Computed values

Task: estimate the PBEsol on HSE06 geometries result for a Ti dopant on a Zr site in m-ZrO₂ (charge +1, spin 1/2, about C1 symmetry, nucleus: Zr with 7 O at 2.04 to 2.26 Å, 2.26 Å from the atom with the most spin) (remark: hardly checked against measurements for such a metal; a lower, rearranged state exists; the isotropic part is numerically unsure by about 3 MHz; the isotropic part lacks core polarization).
Answer: ⁹¹Zr isotropic hyperfine coupling constant 5.77 MHz